Calculated properties

* rhombohedral hafnium tantalum carbide HfTaC2 [No. 166]: DFT-PBE average DOS within approximately ±0.2 eV of the Fermi level 0.289 states/eV per atom, Fermi velocity averaged over the Fermi surface 7.340 10⁵ m/s